Simulation summary

We ran PBEsol ΔSCF on r2SCAN+rVV10 geometries on a C atom (in CH3O3S; bonded to 3 H and S) of reacted MeSO3H (split into CH3O3S (on Hf) and H (on O)) on hydroxylated monoclinic HfO<sub>2</sub> (-111) facet with 2.3 terminal OH and 2.3 μ-OH groups per nm² (coverage 0.76 per nm²) (remark: not checked against measurements; other products may be lower) and found that its ΔBE(C 1s) vs. C bonded to 3 H and S in CH3SO3H(g) is -1.48 eV. When gaseous Sb(CF3)Cl (name: chloro(trifluoromethyl)antimony) is calculated with ωB97M-V//ωB97X-D3(BJ) (remark: not checked against measurements), the IP_ad is 8.75 eV. When a Cu<sub>i</sub> center in cubic BN (charge -1) is calculated with DFT (PBEsol) (remark: from a small supercell, whose images affect the defect strongly), the shortest Cu–B interatomic distance is 1.72 angstrom, the radial force constant of the shortest Cu–B pair is 23.6 eV/Å², the shortest Cu–N interatomic distance is 1.76 angstrom, the radial force constant of the shortest Cu–N pair is 24.6 eV/Å², the copper–nitrogen separation for the 2nd to 3rd closest neighbouring nitrogen atoms is 1.81 angstrom and the bond-stretching force constant between copper and each of its 2nd to 3rd closest nitrogen atoms is 17.3 eV/Å². We ran HSE06 on r2SCAN geometries on an O atom (bonded to 2 In and 2 Zn at 2.01 to 2.23 Å) in In-Zn-O in the amorphous phase (In:Zn at. ratio 1:1) (defect-free, quenched sample 2) (remark: such values missed their lab check; a learned potential made the glass) and found that its ¹⁷O quadrupole coupling constant (C_Q) is -3.43 MHz.